{"formula": "ScAlPAs", "sg": "Cc", "xc": "hybrid DFT (HSE06)", "Sc-site bond length averaged over the 4 nearest neighbours [angstrom]": 2.606}
{"formula": "monoclinic Ag2ScGaSe2Te2", "sg": "C2", "xc": "hybrid DFT (HSE06)", "Sc-site bond length averaged over the 4 nearest neighbours [angstrom]": 2.687}
{"formula": "monoclinic NiSc2S4", "sg": "C2/m", "xc": "rVV10", "remark": "not the ground state", "Sc-site bond length averaged over the 4 nearest neighbours [angstrom]": 2.544}
{"formula": "monoclinic YSc2AlN4", "sg": "Pm", "xc": "DFT (r2SCAN)", "Sc-site bond length averaged over the 4 nearest neighbours [angstrom]": 2.131}